Computed values

gaseous WOF4(NHMe2), name: (dimethylamine)tetrafluorooxotungsten | G0W0@ωB97X-D3(BJ)//ωB97X-D3(BJ) (remark: not checked against measurements) | IE of occupied level 13, numbered from the top with degenerate levels merged 17.3 eV | IE of occupied level 14, numbered from the top with degenerate levels merged 17.5 eV | IE of occupied level 15, numbered from the top with degenerate levels merged 17.8 eV | IE of occupied level 16, numbered from the top with degenerate levels merged 18.2 eV | IE of occupied level 17, numbered from the top with degenerate levels merged 22.3 eV | IE of occupied level 18, numbered from the top with degenerate levels merged 24.1 eV
gaseous SiCl3(OAc), name: (acetato)trichlorosilane | G0W0@ωB97X-D3(BJ)//ωB97X-D3(BJ) | IE of occupied level 13, numbered from the top with degenerate levels merged 16.7 eV | IE of occupied level 14, numbered from the top with degenerate levels merged 16.9 eV | IE of occupied level 15, numbered from the top with degenerate levels merged 17.3 eV | IE of occupied level 16, numbered from the top with degenerate levels merged 17.6 eV
gaseous Mo(NtBu)2(OH), name: bis(tert-butylimido)(hydroxo)molybdenum | G0W0@ωB97X-D3(BJ)//ωB97X-D3(BJ) (remark: not checked against measurements) | IE of occupied level 13, numbered from the top with degenerate levels merged 12.8 eV | IE of occupied level 14, numbered from the top with degenerate levels merged 13.1 eV | IE of occupied level 15, numbered from the top with degenerate levels merged 13.9 eV | IE of occupied level 16, numbered from the top with degenerate levels merged 15.1 eV | IE of occupied level 17, numbered from the top with degenerate levels merged 15.5 eV | IE of occupied level 18, numbered from the top with degenerate levels merged 16.3 eV
gaseous GaCl2(NH3), name: amminedichlorogallium | G0W0@ωB97X-D3(BJ)//ωB97X-D3(BJ) (remark: not checked against measurements) | IE of occupied level 13, numbered from the top with degenerate levels merged 23.9 eV | IE of occupied level 14, numbered from the top with degenerate levels merged 24.3 eV | IE of occupied level 15, numbered from the top with degenerate levels merged 26.5 eV | IE of occupied level 16, numbered from the top with degenerate levels merged 26.6 eV | IE of occupied level 17, numbered from the top with degenerate levels merged 30.1 eV
gaseous GeCl2(NMe2), name: dichloro(dimethylamido)germanium | G0W0@ωB97X-D3(BJ)//ωB97X-D3(BJ) (remark: not checked against measurements) | IE of occupied level 13, numbered from the top with degenerate levels merged 13.9 eV | IE of occupied level 14, numbered from the top with degenerate levels merged 14.5 eV | IE of occupied level 15, numbered from the top with degenerate levels merged 15.7 eV | IE of occupied level 16, numbered from the top with degenerate levels merged 15.9 eV | IE of occupied level 17, numbered from the top with degenerate levels merged 16.2 eV | IE of occupied level 18, numbered from the top with degenerate levels merged 17.6 eV
gaseous RhCp(C2H4), name: (cyclopentadienyl)(ethylene)rhodium | G0W0@ωB97X-D3(BJ)//ωB97X-D3(BJ) (remark: not checked against measurements) | IE of occupied level 13, numbered from the top with degenerate levels merged 17.7 eV | IE of occupied level 14, numbered from the top with degenerate levels merged 18.1 eV | IE of occupied level 15, numbered from the top with degenerate levels merged 18.8 eV | IE of occupied level 16, numbered from the top with degenerate levels merged 22.7 eV | IE of occupied level 17, numbered from the top with degenerate levels merged 23.4 eV | IE of occupied level 18, numbered from the top with degenerate levels merged 27.0 eV
gaseous TiCp(OMe), name: (cyclopentadienyl)(methoxo)titanium | G0W0@ωB97X-D3(BJ)//ωB97X-D3(BJ) (remark: not checked against measurements) | IE of occupied level 13, numbered from the top with degenerate levels merged 22.5 eV | IE of occupied level 14, numbered from the top with degenerate levels merged 26.9 eV | IE of occupied level 15, numbered from the top with degenerate levels merged 29.5 eV
gaseous Co(EtCp)H, name: (ethylcyclopentadienyl)hydridocobalt | G0W0@ωB97X-D3(BJ)//ωB97X-D3(BJ) (remark: not checked against measurements) | IE of occupied level 13, numbered from the top with degenerate levels merged 12.7 eV | IE of occupied level 14, numbered from the top with degenerate levels merged 12.8 eV | IE of occupied level 15, numbered from the top with degenerate levels merged 13.0 eV | IE of occupied level 16, numbered from the top with degenerate levels merged 13.1 eV | IE of occupied level 17, numbered from the top with degenerate levels merged 13.2 eV | IE of occupied level 18, numbered from the top with degenerate levels merged 13.4 eV
gaseous PtCl2(tmeda), name: dichloro(tetramethylethylenediamine)platinum | G0W0@ωB97X-D3(BJ)//ωB97X-D3(BJ) (remark: not checked against measurements) | IE of occupied level 13, numbered from the top with degenerate levels merged 14.5 eV | IE of occupied level 14, numbered from the top with degenerate levels merged 15.0 eV | IE of occupied level 15, numbered from the top with degenerate levels merged 15.3 eV | IE of occupied level 16, numbered from the top with degenerate levels merged 16.2 eV | IE of occupied level 17, numbered from the top with degenerate levels merged 16.7 eV | IE of occupied level 18, numbered from the top with degenerate levels merged 17.3 eV
gaseous SnMe2(OMe), name: methoxodimethyltin | G0W0@ωB97X-D3(BJ)//ωB97X-D3(BJ) (remark: not checked against measurements) | IE of occupied level 13, numbered from the top with degenerate levels merged 15.0 eV | IE of occupied level 14, numbered from the top with degenerate levels merged 16.0 eV | IE of occupied level 15, numbered from the top with degenerate levels merged 21.5 eV | IE of occupied level 16, numbered from the top with degenerate levels merged 22.2 eV | IE of occupied level 17, numbered from the top with degenerate levels merged 22.5 eV | IE of occupied level 18, numbered from the top with degenerate levels merged 29.6 eV
gaseous AlMe(acac), name: (acetylacetonato)(methyl)aluminium | G0W0@ωB97X-D3(BJ)//ωB97X-D3(BJ) (remark: not checked against measurements) | IE of occupied level 13, numbered from the top with degenerate levels merged 15.3 eV | IE of occupied level 14, numbered from the top with degenerate levels merged 15.5 eV | IE of occupied level 15, numbered from the top with degenerate levels merged 15.9 eV | IE of occupied level 16, numbered from the top with degenerate levels merged 16.9 eV | IE of occupied level 17, numbered from the top with degenerate levels merged 17.4 eV | IE of occupied level 18, numbered from the top with degenerate levels merged 18.9 eV
gaseous Ti(NHMe)(OMe)3, name: trimethoxo(methylamido)titanium | G0W0@ωB97X-D3(BJ)//ωB97X-D3(BJ) (remark: not checked against measurements) | IE of occupied level 13, numbered from the top with degenerate levels merged 15.3 eV | IE of occupied level 14, numbered from the top with degenerate levels merged 15.4 eV | IE of occupied level 15, numbered from the top with degenerate levels merged 15.9 eV | IE of occupied level 16, numbered from the top with degenerate levels merged 21.2 eV | IE of occupied level 17, numbered from the top with degenerate levels merged 21.7 eV | IE of occupied level 18, numbered from the top with degenerate levels merged 26.4 eV
gaseous MoMeCl3, name: trichloro(methyl)molybdenum | G0W0@ωB97X-D3(BJ)//ωB97X-D3(BJ) (remark: not checked against measurements) | IE of occupied level 13, numbered from the top with degenerate levels merged 24.8 eV
gaseous Se(SiMe3), name: (trimethylsilyl)selenium | G0W0@ωB97X-D3(BJ)//ωB97X-D3(BJ) (remark: not checked against measurements) | IE of occupied level 13, numbered from the top with degenerate levels merged 21.4 eV | IE of occupied level 14, numbered from the top with degenerate levels merged 22.3 eV | IE of occupied level 15, numbered from the top with degenerate levels merged 23.3 eV | IE of occupied level 16, numbered from the top with degenerate levels merged 23.3 eV
gaseous Hf(OEt)3, name: triethoxohafnium | G0W0@ωB97X-D3(BJ)//ωB97X-D3(BJ) (remark: not checked against measurements) | IE of occupied level 13, numbered from the top with degenerate levels merged 16.0 eV | IE of occupied level 14, numbered from the top with degenerate levels merged 20.0 eV | IE of occupied level 15, numbered from the top with degenerate levels merged 20.2 eV | IE of occupied level 16, numbered from the top with degenerate levels merged 23.7 eV | IE of occupied level 17, numbered from the top with degenerate levels merged 29.9 eV | IE of occupied level 18, numbered from the top with degenerate levels merged 39.3 eV
gaseous ScCp2, name: bis(cyclopentadienyl)scandium | G0W0@ωB97X-D3(BJ)//ωB97X-D3(BJ) (remark: not checked against measurements) | IE of occupied level 13, numbered from the top with degenerate levels merged 36.5 eV
gaseous Hf(vinyl)(NMe2)3, name: tris(dimethylamido)(vinyl)hafnium | G0W0@ωB97X-D3(BJ)//ωB97X-D3(BJ) (remark: not checked against measurements) | IE of occupied level 13, numbered from the top with degenerate levels merged 19.8 eV | IE of occupied level 14, numbered from the top with degenerate levels merged 22.8 eV | IE of occupied level 15, numbered from the top with degenerate levels merged 27.0 eV | IE of occupied level 16, numbered from the top with degenerate levels merged 39.2 eV